DFT results

When an Y substitutional on Si (YSi) in beta-Si3N4 (charge 0, spin 1/2, about Cs symmetry, nucleus: N with 3 Si at 1.71 to 1.74 Å, 2.71 Å from the atom with the most spin, mean of 2 alike) is calculated with r²SCAN on HSE06 geometries (remark: in a test radical the isotropic part was over 25% off the all-electron value), the isotropic part of the nitrogen-14 hyperfine tensor is 1.32 MHz and the b(¹⁴N) in A∥ = a + 2b is 1.94 MHz.
When a Ti interstitial defect (Ti_i) in GaN (charge +1, spin 3/2, about C3v symmetry, nucleus: N with 4 Ga at 1.96 to 2.03 Å and 1 Ti at 2.38 Å, 2.38 Å from the atom with the most spin, mean of 3 alike) is calculated with PBEsol on HSE06 geometries (remark: the ground state is unsure), the isotropic part of the nitrogen-14 hyperfine tensor is 5.95 MHz, the b(¹⁴N) in A∥ = a + 2b is 0.49 MHz, the ¹⁴N NQCC is 0.48 MHz and the local spin population from Voronoi analysis is 0.053 electrons.